1. orthorhombic IrSi, (110) slab, slab thickness = 7.0 Å: GGA-PBEsol specific surface energy 2.33 J/m²
2. CaAuAs (P6̄m2, hexagonal), (112̄0) slab, slab thickness = 6.5 Å: GGA-PBEsol specific surface energy 0.88 J/m²
3. La3AuGa3Ge2 (P-62m), (10-10) surface, 18.9 Å film: HSE06 hybrid DFT (remark: doubtful: it includes the strain energy of another functional's geometry) specific surface energy 0.81 J/m²
4. Y2PtAg (P4/mmm), (110) surface, 5.0 Å film: SCAN+rVV10 (remark: doubtful: it includes the strain energy of another functional's geometry) specific surface energy 1.20 J/m²